PBEsol run on diffusion of the pair of substitutional Cu and a vacancy on Ni sites along the (110) twin boundary in MnP-type NiSi (remark: not checked against measurements) finished: migration energy along [001] = 2.14 eV, migration energy along [1-10] = 2.14 eV, migration barrier along the easiest direction, referenced to bulk = -0.38 eV, migration barrier in the easiest direction minus the bulk's, plus the segregation energy = -0.98 eV
r2SCAN+rVV10 run on α-cristobalite SiO2(101) slab terminated by 4.9 single Si–OH groups per nm² of surface, etch step (*O)SiCl3 + HF(g) → *OH + SiCl3F(g) (HF breaking the last Si-O back bond; once the site has reacted with 2 HCl), 1.63 nm² supercell finished: change in zero-point energy from the adsorbed reactant to the transition state = -0.09 eV, ZPE(TS) − ZPE(separated reactants) = -0.01 eV, zero-point vibrational energy (ZPVE) correction to the pre-reaction adsorption energy = 0.09 eV, ZPE contribution to the overall reaction energy (reactants and products both separated) = 0.09 eV
PBEsol ΔSCF on r2SCAN+rVV10 geometries run on bare α-Al2O3(0001), Br atom (bonded to Br) of intact adsorbed Br2, coverage 0.73 per nm² (remark: not checked against measurements; less sure, as electrons probably drifted into a level that the hole pulls down; a charge-transfer final state, so the main line may lie higher) finished: Br 3d5/2 binding energy shift relative to Br bonded to Br in gas-phase Br2 = -2.86 eV
B3LYP-D4/C-PCM run on the first transition state in the aqueous cleavage of the Ga-N bond of Ga(NH2)2(NH3)-NHGa(NH2)2(NH3) (a cluster model of GaN) by HF, 3 further explicit waters, etchant at 1 mol/L, a path on which the metal first binds the new group; at this point: Ga-F forms finished: Ga(central)–N(leaving) bond length = 2.041 Å, imaginary frequency magnitude = 105 cm⁻¹, Ga···F distance for the bond being formed = 2.488 Å, entering group–reaction centre–leaving group angle = 87 °
r²SCAN run on orthorhombic hafnium oxide [#29], nitrogen substituting for oxygen adjacent to scandium substituting for hafnium (N_O–Sc_Hf), charge 0, at a 3-fold site of O, C1 symmetry, local vibrational mode: the only one, mainly a stretch of O-N (remark: may lie within the host's longitudinal optical band) finished: KE(defect N)/KE(mode) = 0.46, fraction of the mode's kinetic energy on one O atom 1.53 Å from the defect N atom = 0.31
r2SCAN on HSE06 geometries run on m-zirconia, carbon substituting for oxygen adjacent to niobium substituting for zirconium (C_O–Nb_Zr), charge -2, spin 1/2, on the O site with 4 Zr at a mean 2.21 Å, about C1 symmetry, nucleus: Zr with 7 O at 2.06 to 2.27 Å, 3.46 Å from the atom with the most spin (remark: not checked against measurements) finished: quadrupole interaction constant eQV_zz/h for zirconium-91 = -21.3 MHz
PBEsol run on cubic cobalt disilicide [#225], randomly distributed substitutional Zn on Co sites, defect-to-lattice-site ratio 2.9:100, corresponding to 9% of the cobalt positions finished: typical Zn–Zn NN distance = 3.82 Å, typical nearest-neighbor distance from Zn to Co = 3.75 Å, typical nearest-neighbor distance from Zn to Si = 2.40 Å, typical Co–Co NN distance = 3.76 Å, typical nearest-neighbor distance from Co to Si = 2.27 Å, typical Si–Si NN distance = 2.61 Å
r2SCAN with semicore states run on non-crystalline In–Ga–Zn oxide with [In]:[Ga]:[Zn] = 5:1:6, O atom (bonded to 2 In and 2 Zn at 1.97 to 2.33 Å), quenched structure 5, no defects (remark: such values missed their lab check; a learned potential made the glass; the sign means little, as η is near 1) finished: ¹⁷O quadrupolar coupling constant C_Q = -2.94 MHz